DFT results

Q: What does PBEsol give for Ta4WTiC6 in P3m1, no. 156?
A: The formation energy is -0.6 eV/atom.

Task: estimate the revPBE result for AuAlO2 in R-3m, no. 166 (remark: doubtful: it includes the strain energy of another functional's geometry).
Answer: formation energy -1.5 eV/atom

Q: What does PBE give for ZrTiGe2 in R-3m, no. 166?
A: The formation energy is -0.6 eV/atom.

Q: What does PBE give for MgPt2 in Fd-3m?
A: The formation energy is -0.6 eV/atom.

Q: What does r2SCAN give for CuGaC2O6 in R-3 (remark: doubtful: it includes the strain energy of another functional's geometry)?
A: The formation energy is -1.4 eV/atom.

Q: What does MACE-MPA-0 (machine-learned potential) give for MoReSSe3 in P3m1 (remark: doubtful: it includes the strain energy of another functional's geometry)?
A: The formation energy is -0.4 eV/atom.

Task: estimate the PBE+U result for Li5Co2Fe5O12 in C2, no. 5.
Answer: formation energy -1.8 eV/atom

Task: estimate the PET-MAD-S 1.6 (machine-learned potential) result for CdSn4SeTe4 in I4mm, no. 107.
Answer: formation energy -0.3 eV/atom

Q: What does PBEsol give for Al4NPSb2 in R3m, no. 160?
A: The formation energy is -0.1 eV/atom.

Q: What does PBE+D3(BJ) give for Rb4SrSe2F2 in P4/mmm, no. 123?
A: The formation energy is -1.6 eV/atom.

Q: What does r2SCAN give for SnTiC2 in R-3m, no. 166 (remark: doubtful: it includes the strain energy of another functional's geometry)?
A: The formation energy is 0.3 eV/atom.

Q: What does PBE+SOC give for HfZrW2Mo2 in Imm2, no. 44 (remark: doubtful: it includes the strain energy of another functional's geometry)?
A: The formation energy is -0.1 eV/atom.

Task: estimate the PBE result for ScLaSi2O7 in C2, no. 5.
Answer: formation energy -3.1 eV/atom

Q: What does LDA give for CoNi3Si8 in Pm-3m (remark: doubtful: it includes the strain energy of another functional's geometry)?
A: The formation energy is -0.5 eV/atom.

Task: estimate the PBE+U result for GdFe4B in P6/mmm.
Answer: formation energy -0.2 eV/atom

Q: What does PBE give for ScInSi2O7 in C2, no. 5?
A: The formation energy is -2.7 eV/atom.

Q: What does MACE-MPA-0+D3(BJ) (machine-learned potential) give for In5Ga3Te8 in P3m1, no. 156?
A: The formation energy is -0.3 eV/atom.

Task: estimate the r2SCAN+rVV10 result for TiPt2NiSi4 in Pm, no. 6 (remark: doubtful: it includes the strain energy of another functional's geometry).
Answer: formation energy -0.5 eV/atom

Task: estimate the PBE result for Sm2CoGa8 in P4/mmm, no. 123.
Answer: formation energy -0.5 eV/atom

Task: estimate the LAK result for Ge2SbAuO5 in P3m1 (remark: doubtful: it includes the strain energy of another functional's geometry).
Answer: formation energy -0.8 eV/atom

Q: What does PBE give for MnFeO3 in R3c, no. 161?
A: The formation energy is -1.5 eV/atom.

Task: estimate the PBE+U result for GdMn4Fe2Sn6 in Cmm2, no. 35.
Answer: formation energy -0.1 eV/atom

Task: estimate the PET-OMAD-S (machine-learned potential) result for AuAg3Sn4 in P2/m.
Answer: formation energy -0.1 eV/atom

Task: estimate the SCAN result for WMoO6 in Cmcm, no. 63 (Cmcm order with 67% unlike pairs) (remark: doubtful: it includes the strain energy of another functional's geometry).
Answer: formation energy -2.2 eV/atom